Calculations on Cr substituting for Sb (3-fold site) in Sb2AsS2 [C2/m] (1 in 12) with rVV10 yield a net spin magnetisation per cell of 2.997 μB and a max. atomic spin moment m$_s$ of 2.783 μB.
Calculations on the (101) surface of Fe5Al4Si [P4/mmm] (11.0 Å film) with DFT (PBEsol) yield a magnetization M of 0.4 μB/atom.
With DFT-LDA, we obtain for the (0001) surface of NbNi$_3$ [P6$_3$/mmc, no. 194] (8.5 Å film) a calculated E$_g$ of 0.0 eV.
Calculations on a ruthenium dopant on an iron site (Ru$_{Fe}$) (site 2 of 2) in hexagonal BaFeO$_3$ (1 in 6) with r2SCAN meta-GGA yield a cell parameter a of 5.653 angstrom, a length of lattice vector c of 13.80 angstrom, a doped-site bond distance d$_{avg}$, averaged over the 6 nearest neighbours of 1.962 angstrom and a change in cell volume per atom of 1.962 %.
With DFT (PBEsol), we obtain for the (10-10) surface of Hf6VAs2 [P-62m] (19.1 Å film) a density of states N(E) averaged over approximately E$_F$ ± 0.2 eV of 0.886 states/eV per atom.
With optPBE-vdW, we obtain for an iridium dopant on a cobalt site (Ir$_{Co}$) (8-fold site) in FeCo$_4$Ga$_3$ [R-3m, no. 166] (1 in 16) (remark: doubtful: it includes the strain energy of another functional's geometry) an energy of substitution of -0.1 eV.
With r2SCAN meta-GGA, we obtain for WCr8 [I4/mmm] a density of states N(E) averaged over approximately E$_F$ ± 0.2 eV of 0.576 states/eV per atom.
With r2SCAN meta-GGA, we obtain for a neutral iron vacancy defect (v$_{Fe}$) (next to 1 Co and 5 Fe) in Nb$_3$Fe$_7$CoAl [P3m1, no. 156] (36-atom cell) (remark: not the ground state) a density of states N(E) averaged over approximately E$_F$ ± 0.4 eV of 0.804 states/eV per atom, a spin polarisation near the Fermi level of 12.92 %, a net spin magnetisation per cell of 45.87 μB and a max. atomic spin moment m$_s$ of 2.613 μB.
Calculations on a copper dopant on a niobium site (Cu$_{Nb}$) in δ′-niobium nitride [P6$_3$/mmc, no. 194] (1 in 18) with DFT (PBEsol) yield an energy of substitution of 3.6 eV.
With DFT (PBEsol), we obtain for C substituting for N (site 2 of 2) in Hf4ZnN3 [P63/mmc] (1 in 18) an energy of substitution of 1.5 eV.
Calculations on a palladium dopant on a platinum site (Pd$_{Pt}$) in A15 Mo$_3$Pt (1 in 8) with r2SCAN+SOC yield an energy of substitution of 0.8 eV.
With DFT (PBEsol), we obtain for Ca$_3$Pt$_2$Au [Cmmm, no. 65] a density of states N(E) averaged over approximately E$_F$ ± 0.2 eV of 0.309 states/eV per atom.
Calculations on SrScAu$_2$Zn$_2$ [C2/m, no. 12] with HSE06 hybrid DFT yield a cell volume per atom of 22 Å^3/atom.
With MACE-MPA-0 (machine-learned potential), we obtain for the (010) surface of Ca$_2$YAu$_2$AgIn$_3$ [Amm2, no. 38] (13.5 Å film) an E$_{surf}$ of 0.8 J/m^2.
With HSE06 hybrid DFT, we obtain for Cd3Zn3S4Te2 [Cm] a calculated widest band gap in the vicinity of the Fermi level of 1.358 eV and a calculated electronic gap between occupied and empty levels of 1.358 eV.
With DFT-LDA, we obtain for the (11-20) surface of Co$_5$Pd$_3$ [P3m1, no. 156] (6.5 Å film) a work function of 4.7 eV.